Calculated properties

[DFT-PBEsol] SnGaPd2Sr [#129]: DOS near E_F (about ±0.2 eV) = 0.568 states/eV per atom
[DFT-r2SCAN] Au3Mg4As(10-10) [#166], 6.7 Å film (remark: doubtful): DOS near E_F (about ±0.2 eV) = 0.259 states/eV per atom
[DFT-PBEsol] Fe5Rh [C2/m], (100) surface, 4.3 Å film: DOS near E_F (about ±0.2 eV) = 1.351 states/eV per atom, spin polarization near E_F = -66.10 %, highest spin moment of any atom = 2.990 μB
[DFT-r2SCAN] Mg3CaSr2 [#123]: DOS near E_F (about ±0.2 eV) = 0.849 states/eV per atom
[DFT-r2SCAN] Ir2CoZn [I-4m2], (100) surface, 7.4 Å film: DOS near E_F (about ±0.2 eV) = 0.831 states/eV per atom, spin polarization near E_F = -8.35 %, highest spin moment of any atom = 1.955 μB
[DFT-PBEsol] RhBa3(110) [#63], 12.2 Å film: DOS near E_F (about ±0.2 eV) = 0.993 states/eV per atom
[r2SCAN+SOC] MgAgCu2 [I4/mmm]: DOS near E_F (about ±0.2 eV) = 0.285 states/eV per atom, Fermi-surface average of v_F = 11.84 10⁵ m/s
[DFT (LDA)] Al5Ti2(100) [#12], 5.7 Å film: DOS near E_F (about ±0.2 eV) = 1.284 states/eV per atom
[mBEEF] Fe3V2Ta(101) [#123], 10.7 Å film: DOS near E_F (about ±0.2 eV) = 0.617 states/eV per atom
[DFT (LDA)] AlIn2Sb3(100) [#59], 10.0 Å film: DOS near E_F (about ±0.2 eV) = 0.365 states/eV per atom
[DFT-r2SCAN] NiIr3(110) [#47], 6.5 Å film: DOS near E_F (about ±0.2 eV) = 1.431 states/eV per atom
[DFT-HSE06] Co2FeB(010) [#62], 9.8 Å film: DOS near E_F (about ±0.2 eV) = 0.189 states/eV per atom, spin polarization near E_F = 17.51 %, highest spin moment of any atom = 3.105 μB
[DFT (LDA)] hexagonal RhB: DOS near E_F (about ±0.2 eV) = 0.135 states/eV per atom
[DFT-r2SCAN] La3Cu [Imm2], (100) surface, 9.0 Å film: DOS near E_F (about ±0.2 eV) = 1.179 states/eV per atom
[vdW-DF3-opt1] Pd5Ag2 [C2/c], (110) surface, 9.0 Å film: DOS near E_F (about ±0.2 eV) = 1.481 states/eV per atom
[DFT (LDA)] LaAg2Sn2 [I4/mmm], (100) surface, 9.0 Å film (remark: doubtful): DOS near E_F (about ±0.2 eV) = 0.626 states/eV per atom
[DFT-r2SCAN] LaAg3Al [I4mm], (100) surface, 6.4 Å film (remark: doubtful): DOS near E_F (about ±0.2 eV) = 0.704 states/eV per atom
[r2SCAN+SOC] PdRhY2(110) [#225], 4.8 Å film (remark: doubtful): DOS near E_F (about ±0.2 eV) = 0.516 states/eV per atom
[DFT-HSE06] Ag4Au3(010) [#71], 8.2 Å film: DOS near E_F (about ±0.2 eV) = 0.249 states/eV per atom
[r2SCAN+SOC] Zr2Mo3Ge4 [P21/c], (100) surface, 12.8 Å film: DOS near E_F (about ±0.2 eV) = 0.634 states/eV per atom
[rVV10+SOC] MnAsSe4 [#12], atomically thin sheet, 1 layer: DOS near E_F (about ±0.2 eV) = 0.342 states/eV per atom, highest spin moment of any atom = 2.722 μB, magnitude of the largest atomic orbital magnetic moment = 0.031 μB
[DFT-r2SCAN] ordered Sr2.5Ca0.5Zn2(110) [#123], 10.9 Å film: DOS near E_F (about ±0.2 eV) = 0.960 states/eV per atom
[TM] Sc3GeS2, (001) slab, about 11 Å thick ({110} on the underlying cubic axes), with Al for the outermost Sc: DOS near E_F (about ±0.2 eV) = 0.420 states/eV per atom
[r2SCAN+SOC] WMo9 [P4/mmm], (101) surface, 9.2 Å film (remark: doubtful): DOS near E_F (about ±0.2 eV) = 0.767 states/eV per atom